Simulation summary

According to optPBE-vdW, AgSScSe (space group Cm) (-3% biaxial (010) strain at constant perpendicular cell length) has a strain energy per atom of 18.58 meV per atom and a mean in-plane stress σ$_{∥}$ (positive = tensile) of -4.878 GPa. According to SevenNet-l3i5 (machine-learned potential), GeMg$_{2}$O$_{6}$Ti (space group C2/m) has a formation energy per atom of -2.41 eV per atom. According to r²SCAN+SOC, CGe$_{3}$Si$_{4}$ (space group Cm) (remark: doubtful: it includes the strain energy of another functional's geometry) has a ΔE$_{mix}$ vs. C2/m SiGe and C2/m SiC of 153.0 meV per atom. According to r2SCAN meta-GGA, Ni6FeSb (space group Cmmm) has a magnetic moment of 0.70 μB per atom. At the PET-OMat-S (machine-learned potential) level, InAl3Sb3As (space group P3m1) shows a lowest optical phonon frequency at Γ (imaginary shown as negative) of 34.16 1/cm. At the WC level, B19 NbPt shows a DOS within ~0.2 eV of E$_{F}$ of 0.854 states/eV per atom and a mean Fermi speed of 4.062 10⁵ m/s. According to r2SCAN meta-GGA, Nb2ZnC (space group P63/mmc) (+1% biaxial strain in the (10-10) plane) (remark: without LO-TO splitting) has a maximum zone-center phonon frequency (no LO-TO splitting) of 653 1/cm. According to HSE06+BSE, Ba$_{2}$LaO$_{6}$Ta (space group I4/m) (remark: doubtful) has a binding energy of the lowest zero-momentum exciton of 0.618 eV, an energy of the first bright exciton of 4.793 eV and a n$_{BSE}$(589 nm) of 2.184. According to LDA (VWN), FeGaSi (space group F$\bar{4}$3m) has a calculated electronic band gap of 0.00 eV. At the DFT-LDA level, PbCdSn2Se4 (space group P2/m) shows a cell volume per atom of 25.1 A^3/atom. According to DFT-LDA, CsScCdBr6 (space group P312) has a second-order elastic constant C$_{33}$ of 16.83 GPa, a second-order elastic constant C$_{44}$ of 7.16 GPa, a VRH Poisson's ratio of 0.365, a longitudinal wave velocity of the polycrystalline aggregate of 2.495 km s⁻¹, an isotropic aggregate V$_{S}$ of 1.151 km s⁻¹ and a θ$_{D}$ from elastic constants of 116.9 K. At the SevenNet-0+D3(BJ) (machine-learned potential) level, Mg2MnHgTe4 (space group P3m1) (remark: not the ground state; without LO-TO splitting) shows a maximum zone-center phonon frequency (no LO-TO splitting) of 258 1/cm. At the r2SCAN meta-GGA level, CHf$_{2}$InZr (space group P4/mmm) (lattice parameters set to Hf$_{2}$TiInC values) shows a DOS within ~0.2 eV of E$_{F}$ of 0.473 states/eV per atom, a polarization-averaged intraband plasma energy of 3.602 eV, a Drude plasma frequency for light polarized in the basal plane of 3.925 eV, an ω$_{p}$ ∥ c of 2.848 eV, a ρ$_{0λ}$ averaged over transport directions of 16.52 10⁻¹⁶ Ω m² and a ρ$_{0λ}$ within the basal plane of 13.94 10⁻¹⁶ Ω m². According to r2SCAN meta-GGA, AuCdNNi$_{2}$ (space group P4/mmm) has a ρ of 11.13 g cm⁻³, a nearest-neighbor distance averaged over all atoms of 2.137 angstrom, a unit-cell parameter a of 3.818 angstrom, a lattice parameter c of 4.512 angstrom and a mean distance d$_{avg}$ of the 2 nearest atoms from the Cd site of 2.256 angstrom. At the rVV10 level, BrCl$_{3}$I$_{4}$Se$_{4}$ (space group P1) shows a formation energy per atom of -0.34 eV per atom. According to r2SCAN meta-GGA, GeSi$_{3}$Sn$_{6}$ (space group R3m) (remark: without LO-TO splitting) has a maximum zone-center phonon frequency (no LO-TO splitting) of 379 1/cm. At the r2SCAN meta-GGA level, CaCuP (space group P6$_{3}$/mmc) shows a lowest optical phonon frequency at Γ (imaginary shown as negative) of 102.0 1/cm. At the r²SCAN+rVV10 level, CsF$_{6}$LiPb (space group P312) shows a formation energy per atom of -2.64 eV per atom. At the PET-OMAD-S (machine-learned potential) level, Al4BP5 (space group R3m) (on the lattice of Al4BAs5) shows a lowest optical phonon frequency at Γ (imaginary shown as negative) of 77.19 1/cm. According to DFT (PBEsol), Al$_{2}$As$_{3}$In$_{2}$P (space group C2/m) (+3.6% biaxial (001) strain at constant perpendicular cell length) has a DOS within ~0.2 eV of E$_{F}$ of 0.444 states/eV per atom, a strain energy per atom of 26.90 meV per atom and a mean in-plane stress σ$_{∥}$ (positive = tensile) of 5.530 GPa. At the M08-HX level, full-Heusler AuBa$_{2}$Sb (biaxially strained by +3% in the (001) plane) shows a calculated electronic band gap of 2.65 eV. According to HSE06 hybrid DFT, BIn$_{3}$Sb$_{4}$ (space group I$\bar{4}$2m) has a calculated electronic band gap of 0.50 eV. According to GAM, C$_{4}$Si$_{3}$Ti (space group P3m1) has a formation energy per atom of 0.10 eV per atom. According to DFT (PBEsol), Li6As2O6SeS (space group R3) (remark: without LO-TO splitting) has a maximum zone-center phonon frequency (no LO-TO splitting) of 1018 1/cm.